Simulation summary

Within DFT (r2SCAN), W3MoGeSi7 (Pmm2) (shear strain of +0.75% between the [001] and [010] directions) is found to have a mean distance to the nearest neighbour of 2.586 Å, a shortest distance from W to its first shell of neighbours of 2.592 Å and a longest distance from W to its first shell of neighbours of 2.680 Å.

Within DFT-PBE, alpha-GaAsO4 (P3121) (under biaxial strain of +2% in the (0001) plane, other dimensions fixed) is found to have a mean distance to the nearest neighbour of 1.742 Å, a shortest distance from O to its first shell of neighbours of 1.717 Å and a longest distance from O to its first shell of neighbours of 1.863 Å.

Within DFT-PBEsol, HfTaV2Si4 (Pmmm) (same cell size and shape as HfTaTi2Si4) is found to have a mean distance to the nearest neighbour of 2.599 Å and a mean distance from the V site to its 12 nearest neighbours of 2.799 Å.

Within DFT-PBEsol, SnGe3 (P3m1) (shear strain of +4.5% between the [1-100] and [11-20] directions) is found to have a mean distance to the nearest neighbour of 2.516 Å, a shortest distance from Sn to its first shell of neighbours of 2.586 Å and a longest distance from Sn to its first shell of neighbours of 2.662 Å.

KBiZr2O6 (Pmm2) (uniaxial [010] strain of +3.6%, laterally clamped) was studied in DFT-PBE, where its mean distance to the nearest neighbour equals 2.176 Å, its shortest distance from Zr to its first shell of neighbours equals 1.985 Å and its longest distance from Zr to its first shell of neighbours equals 2.315 Å.

Within DFT-PBE, BiTe (R-3m) (+1% biaxial strain in the (0001) plane, other dimensions held) is found to have a mean distance to the nearest neighbour of 3.275 Å, a shortest distance from Bi to its first shell of neighbours of 3.275 Å and a longest distance from Bi to its first shell of neighbours of 3.275 Å.

AgFeO2 (C2/m) (same cell size and shape as NaFeO2) was studied in DFT-PBEsol, where its mean distance to the nearest neighbour equals 2.074 Å and its mean distance from the Ag site to its 6 nearest neighbours equals 2.417 Å.

Sn2SSe (P4/mmm) (same cell size and shape as Cd2SSe) was studied in DFT (LDA), where its mean distance to the nearest neighbour equals 2.734 Å and its mean distance from the Sn site to its 6 nearest neighbours equals 2.736 Å.

ilmenite-type ZnTiO3 (uniaxial [11-20] strain of +2.4%, laterally clamped) was studied in DFT-PBE, where its mean distance to the nearest neighbour equals 1.925 Å, its shortest distance from Zn to its first shell of neighbours equals 2.053 Å and its longest distance from Zn to its first shell of neighbours equals 2.317 Å.

Within DFT (r2SCAN), Ta2O5 (Pmm2) (shear strain of +1.5% between the [001] and [100] directions) is found to have a mean distance to the nearest neighbour of 1.933 Å, a shortest distance from O to its first shell of neighbours of 1.917 Å and a longest distance from O to its first shell of neighbours of 2.144 Å.

Within DFT-PBEsol, Hg2SeTe (P3m1) (same cell size and shape as Cd2SeTe) is found to have a mean distance to the nearest neighbour of 2.686 Å and a mean distance from the Hg site to its 4 nearest neighbours of 2.727 Å.

Within DFT-PBEsol, β-NiAl (same cell size and shape as IrAl) is found to have a mean distance to the nearest neighbour of 2.590 Å and a mean distance from the Ni site to its 8 nearest neighbours of 2.590 Å.

Within DFT-PBEsol, a free-standing 2D crystal of HfVSe2Te2 (same cell size and shape as HfTaSe2Te2) is found to have a mean distance to the nearest neighbour of 2.609 Å, a height between the outermost atoms of 3.382 Å and a mean distance from the V site to its 6 nearest neighbours of 2.633 Å.

Within DFT-PBE, Sc2GaAlN4 (Cm) (under biaxial strain of -4.5% in the (001) plane, other dimensions fixed) is found to have a mean distance to the nearest neighbour of 2.051 Å, a shortest distance from N to its first shell of neighbours of 1.996 Å and a longest distance from N to its first shell of neighbours of 2.313 Å.

Within rev-vdW-DF2, BiFeO3 (P4mm) (+1.6% biaxial strain in the (001) plane, other dimensions held) is found to have a mean distance to the nearest neighbour of 2.004 Å, a shortest distance from O to its first shell of neighbours of 1.846 Å and a longest distance from O to its first shell of neighbours of 1.996 Å.

A free-standing 2D crystal of Ge4SSeTe2 (biaxial in-plane strain ε = +3%) was studied in rev-vdW-DF2, where its mean distance to the nearest neighbour equals 2.595 Å, its height between the outermost atoms equals 8.705 Å, its shortest distance from Ge to its first shell of neighbours equals 2.407 Å and its longest distance from Ge to its first shell of neighbours equals 2.774 Å.